S2SeZn3 [P3m1, No. 156]
functional: r²SCAN
remark: without LO-TO splitting
highest Γ-point phonon frequency: 334 cm⁻¹

wurtzite cadmium monosulfide [P6_3mc, No. 186]
functional: r2SCAN+rVV10
formation enthalpy: -0.81 eV atom⁻¹
measured: formation enthalpy -149.4 kJ/mol (hexagonal, 298 K)